Computed values

Calculations on the reaction F* + HfCp(NMe2)3 → NMe2* + Hf(C5H5)F(NMe2)2 (HfCp(NMe2)3 = (cyclopentadienyl)tris(dimethylamido)hafnium) on amorphous HfO2 with a surface F density of 6.7 nm⁻² (supercell area of 1.19 nm²) with optB88-vdW//r2SCAN+rVV10 (remark: r2SCAN+rVV10 missed its lab check on barriers; one patch of a glass that a learned potential made; the saddle may be that of another motion; the slab has a lower form) yield an E_TS − E_IS, with the adsorbed state as initial state (IS) of 0.90 eV and an E_TS − E(separated reactants) of -1.31 eV.
Calculations on the reaction CCTBA → Co2(CO)5(C6H10)* + CO (CCTBA = dicobalt hexacarbonyl tert-butylacetylene) on a-Si3N4 with 4.3 NH2/nm² and 4.3 NH/nm² (supercell area of 1.16 nm²) with ωB97M-V//r2SCAN+rVV10 (remark: r2SCAN+rVV10 missed its lab check on barriers; a lower, reacted state exists; its edge-sharing tetrahedra may be unusually reactive; its electronic state is in doubt; one patch of a glass that a learned potential made; the adsorbed and transition states count from slightly different forms of the surface; the reference surface relaxed to a lower form; the slab has a lower form) yield an E_TS − E_IS, with the adsorbed state as initial state (IS) of 1.24 eV.
With optB88-vdW//r2SCAN+rVV10, we obtain for the reaction Ru(acac)2(CO)2 → Ru(acac)(CO)2* + acac* (Ru(acac)2(CO)2 = bis(acetylacetonato)dicarbonylruthenium) on hydroxylated monoclinic ZrO2(-111), with 4.5 bridging OH per nm² (1.33 nm² cell) (remark: r2SCAN+rVV10 missed its lab check on barriers; a higher saddle may lie on the way; crowded by its periodic images; includes a rearrangement of the surface; the adsorbed molecule has a nearly broken bond) an E_TS − E_IS, with the adsorbed state as initial state (IS) of 1.39 eV.
Calculations on the reaction O-H* + CoCp(CO)2 → O-Co(CO)2* + CpH (CoCp(CO)2 = dicarbonyl(cyclopentadienyl)cobalt) on TiN(111) terminated by a full O overlayer where the next N plane would sit, with one H per three O (supercell area of 0.93 nm²) with r2SCAN+rVV10 (remark: this method missed its lab check on barriers; a structure isn't fully relaxed; an approximate top, which may be no true saddle; its electronic state is in doubt; the path was followed in a higher electronic state) yield an E_TS − E_IS, with the adsorbed state as initial state (IS) of 1.17 eV and an E_TS − E(separated reactants) of 0.19 eV.
With optB88-vdW//r2SCAN+rVV10, we obtain for the reaction N-H* + Hf(MeCp)2Me(OMe) → N-Hf(MeCp)2(OMe)* + CH4 (Hf(MeCp)2Me(OMe) = methoxo(methyl)bis(methylcyclopentadienyl)hafnium) on (NH2 + H)/Si(100)-(2×1) (1 NH2 and 1 H per dimer, all NH2 on the same side of the row) (supercell area of 1.18 nm²) (remark: r2SCAN+rVV10 missed its lab check on barriers; crowded by its periodic images) an E_TS − E_IS, with the adsorbed state as initial state (IS) of 1.12 eV.
Calculations on the reaction Ge-H* + MoOCl4 → Ge-Cl* + MoHOCl3 on Si0.5Ge0.5(100) with OH on each dimer's Si and H on its Ge, on alternate sides of the row (supercell area of 1.22 nm²) with optB88-vdW//r2SCAN+rVV10 (remark: r2SCAN+rVV10 missed its lab check on barriers; an electron probably moves on adsorption; one random arrangement of the alloy) yield an E_TS − E_IS, with the adsorbed state as initial state (IS) of 1.02 eV.
With r2SCAN+rVV10, we obtain for the reaction Ru(acac)3 → C15H20O6Ru* + H* (by C-H scission; Ru(acac)3 = tris(acetylacetonato)ruthenium) on bare W(110) (1.48 nm² cell) (remark: this method missed its lab check on barriers; a lower path may exist; crowded by its periodic images; the adsorbed molecule has a nearly broken bond) an E_TS − E_IS, with the adsorbed state as initial state (IS) of 2.15 eV.
Calculations on the reaction Mo(CO)3(cht·H)* + H2 → MoH(CO)3* + cht·H2 on methylated amorphous SiO2 (a model of SiOCH), with 2.8 Si-CH3 and 1.4 OH per nm², carrying the product of O-H* + Mo(cht)(CO)3 → O-Mo(CO)3(cht·H)* (supercell area of 1.45 nm²) with rev-vdW-DF2//r2SCAN+rVV10 (remark: not checked against measurements; a higher saddle may lie on the way; one patch of a glass that a learned potential made; the precursor's own reaction is doubtful; the slab may have a lower form) yield an E_TS − E_IS, with the adsorbed state as initial state (IS) of 1.03 eV and an E_TS − E(separated reactants) of 0.96 eV.
With RPBE//r2SCAN+rVV10, we obtain for the reaction Mo(PhEt)2 → C16H19Mo* + H* (by C-H scission, with the H going to the surface's N; Mo(PhEt)2 = bis(ethylbenzene)molybdenum) on bare cubic TaN(100), distorted (1.54 nm² cell) (remark: r2SCAN+rVV10 missed its lab check on barriers; a higher saddle may lie on the way; a structure isn't fully relaxed; its electronic state is in doubt; the adsorbed molecule has a nearly broken bond; the ideal slab's distortion is peculiar to this cell) an E_TS − E_IS, with the adsorbed state as initial state (IS) of 0.55 eV.
Calculations on the reaction Hf(NMe2)4 → Hf(NMe2)3* + NMe2* (Hf(NMe2)4 = tetrakis(dimethylamido)hafnium) at a full inhibitor layer of (dimethylamino)trimethylsilane (bound by SiMe3(NMe2) → SiC3H9* + C2H6N*; 1.3 per nm²), less one molecule per cell, on bare (001) face of TiSi2 in the C54 structure (Strukturbericht notation) (supercell area of 1.57 nm²) with r2SCAN+rVV10 (remark: not checked against measurements; the slab has a lower form) yield an E_TS − E_IS, with the adsorbed state as initial state (IS) of 0.58 eV.
With rev-vdW-DF2//r2SCAN+rVV10, we obtain for the reaction Ru(cymene)(chd) → Ru(cymene)* + chd* (Ru(cymene)(chd) = (1,3-cyclohexadiene)(p-cymene)ruthenium) on Mo(110) (clean surface) (supercell area of 1.12 nm²) (remark: r2SCAN+rVV10 missed its lab check on barriers; a higher saddle may lie on the way; crowded by its periodic images; the adsorbed molecule has a nearly broken bond) an E_TS − E_IS, with the adsorbed state as initial state (IS) of 1.98 eV.
Calculations on the reaction C6H17N2Si* → CH2* + C5H15N2Si* at a full inhibitor layer of bis(dimethylamino)dimethylsilane (bound by SiMe2(NMe2)2 → SiC6H17N2* + ½ H2; 0.7 per nm²) on Co(0001) (clean surface) (supercell area of 1.47 nm²) with optB88-vdW//r2SCAN+rVV10 (remark: r2SCAN+rVV10 missed its lab check on layers' densities and losses) yield a reaction barrier of 0.23 eV.
Calculations on the reaction F* + Hf(MeCp)2Me(OMe) → OMe* + Hf(MeCp)2MeF (Hf(MeCp)2Me(OMe) = methoxo(methyl)bis(methylcyclopentadienyl)hafnium) on amorphous Al2O3 with a surface F density of 7.2 nm⁻² (supercell area of 2.22 nm²) with ωB97M-V//r2SCAN+rVV10 (remark: r2SCAN+rVV10 missed its lab check on barriers; a higher saddle may lie on the way; one patch of a glass that a learned potential made; the slab has a lower form) yield an E_TS − E_IS, with the adsorbed state as initial state (IS) of 1.24 eV and an E_TS − E(separated reactants) of -1.14 eV.
With RPBE//r2SCAN+rVV10, we obtain for the reaction Ta(NMe2)5 → C10H29N5Ta* + H* (by C-H scission; Ta(NMe2)5 = pentakis(dimethylamido)tantalum) on native-oxide model for ruthenium consisting of a disordered RuO2 layer on Ru(0001) with 3.8 OH per square nanometre (supercell area of 1.57 nm²) (remark: r2SCAN+rVV10 missed its lab check on barriers; its electronic state is in doubt; one patch of a glass that a learned potential made; other bonds change too) an E_TS − E_IS, with the adsorbed state as initial state (IS) of 1.11 eV and an E_TS − E(separated reactants) of 1.72 eV.
Calculations on the reaction C4H9S* → C4H8 + SH* at a full inhibitor layer of butanethiol (bound by BuSH → C4H9S* + H*; 3.6 per nm²) on bare CoSi2(111), ending in a Si-Co-Si trilayer (1.10 nm² cell) with rev-vdW-DF2//r2SCAN+rVV10 (remark: r2SCAN+rVV10 missed its lab check on layers' densities and losses; a higher saddle may lie on the way; a structure isn't fully relaxed) yield a reaction barrier of 1.39 eV.